Simulation summary

When Y<sub>4</sub>Po<sub>3</sub>Te (Pm-3m) is calculated with r²SCAN (remark: doubtful: the cell and its end members may not have kept one structure), the E<sub>mix</sub> (ref. YPo and YTe, both Fm-3m) is 7.374 meV/atom.